First-principles data

According to DD-PBE0 on HSE06 geometries, Li substituting for Zn paired with Hf substituting for In in indium gallium zinc oxide (InGaZnO4) (No. 10) (Ga and Zn ordered in rows, charge +1, spin 1/2, on the In site with 6 O at a mean 2.19 Å, about C1 symmetry, nucleus: Zn with 4 O at 1.93 to 1.98 Å, 2.52 Å from the atom with the most spin) has an eQV_zz/h (⁶⁷Zn) of -6.79 MHz and a Voronoi atomic spin population ρ of 0.008 electrons.
According to DD-PBE0 on HSE06 geometries, the Zn vacancy paired with Ag substituting for Zn in zinc monoxide (ZnO) (charge -2, spin 1/2, about Cs symmetry, nucleus: Zn with 4 O at 1.89 to 1.99 Å, 3.19 Å from the atom with the most spin, mean of 2 alike) has an eQV_zz/h (⁶⁷Zn) of -11.8 MHz and a Voronoi atomic spin population ρ of 0.003 electrons.
According to PBEsol on HSE06 geometries, Hf on Ga's site next to Zn on Ga's site in β-Ga2O3 (C2/m) (charge +1, spin 1/2, on the Ga site with 4 O at a mean 1.84 Å and the Ga site with 6 O at a mean 2.00 Å, about C1 symmetry, nucleus: Zn with 4 O at 1.90 to 1.98 Å, part of the defect, 1.98 Å from the atom with the most spin) has an eQV_zz/h (⁶⁷Zn) of 19.0 MHz and a Voronoi atomic spin population ρ of 0.013 electrons.
At the PBEsol on HSE06 geometries level, N on O's site next to Zn on Al's site in α-Al2O3 (R-3c) (charge +1, spin 1/2, about C1 symmetry, nucleus: Zn with 4 O at 1.84 to 2.01 Å and 1 N at 2.22 Å, part of the defect, 2.22 Å from the atom with the most spin) (remark: this charge is never the stable one) shows an eQV_zz/h (⁶⁷Zn) of -27.1 MHz and a Voronoi atomic spin population ρ of 0.041 electrons.